First-principles data

Formula & Symmetry & Functional & Average DOS within approximately ±0.4 eV of the Fermi level [states/eV per atom] \\
\hline
Ta4Cr3 & Cmmm & r2SCAN & 0.762 \\